First-principles data

We ran Stillinger-Weber (force field) on zincblende zinc selenide and found that its aggregate compressional wave velocity V_P is 4.324 km/s, its isotropic aggregate V_S is 2.261 km/s and its θ_D from elastic constants is 265.7 K. Experimentally, it has a longitudinal speed of sound of 4.58 km/s, a transverse speed of sound of 2.46 km/s and a Debye temperature of 271 K (calorimetric, extrapolated to 0 K).
When Zn2C in Fm-3m is calculated with LDA, the aggregate compressional wave velocity V_P is 6.297 km/s, the isotropic aggregate V_S is 3.562 km/s and the θ_D from elastic constants is 533.6 K.
We ran EAM (force field) on bcc molybdenum and found that its aggregate compressional wave velocity V_P is 6.465 km/s, its isotropic aggregate V_S is 3.483 km/s and its θ_D from elastic constants is 463.0 K. Experiment gives it a longitudinal speed of sound of 6.29 km/s (293 K), a transverse speed of sound of 3350 m/s (bcc) and a Debye temperature of 450 K (calorimetric, low-temperature limit).
We ran r²SCAN on rock-salt YN in Fm-3m and found that its aggregate compressional wave velocity V_P is 7.654 km/s, its isotropic aggregate V_S is 4.696 km/s and its θ_D from elastic constants is 630.3 K.
We ran SevenNet-0 (machine-learned potential) on Mn2VSi in F-43m and found that its aggregate compressional wave velocity V_P is 5.798 km/s, its isotropic aggregate V_S is 1.984 km/s and its θ_D from elastic constants is 297.8 K.